DFT results

* pristine p(2×2)-reconstructed Si(100) with buckled dimers, surface Si atom (bonded to 3 Si, and to Al of the adsorbate; 0.1 Å below the adsorbate-free surface's top heavy atom; one of 2 alike) beside reacted AlHMe2 (split into CH4Al (on Si) and CH3 (on Si)), coverage 0.85 × 10¹⁴ cm⁻²: r2SCAN+rVV10 (remark: other products may be lower) minimum Si–Si bond length 2.36 angstrom, largest bond length d(Si–Si) 2.42 angstrom, distance from surface Si to the bonded Al atom of the adsorbate 2.61 angstrom